Task: estimate the r²SCAN+rVV10 result for SiMe3(NMe2) adsorbed on amorphous SiO2 with 4.1 Si-CH3 per nm² (coverage 0.69 per nm², intact) (remark: one small patch, and a learned potential made the glass).
Answer: minimum nonbonded N(ads)···H(surf) distance 2.47 angstrom